Formula & System & Functional & Remark & Ir 4f7/2 binding energy (referenced to the Fermi level, calibrated to one measured line) [eV] & Binding energy offset of the iridium 4f7/2 photoemission peak from the substrate's own peak [eV] \\
\hline
(2×2) phase of fcc-site O on Ir(111) at 1/4 ML coverage & surface Ir atom (bonded to 9 Ir, and to Cl of the adsorbate; 1.2 Å below the adsorbate-free surface's top heavy atom; one of 3 alike) beside reacted SiMe2Cl2 (split into C2H6ClSi (on Ir and O) and Cl (on Ir)), coverage 0.98 per nm² & PBEsol ΔSCF on r²SCAN+rVV10 geometries & its lab check passed, but had no case like this; other products may be lower & 60.45 & -0.36 \\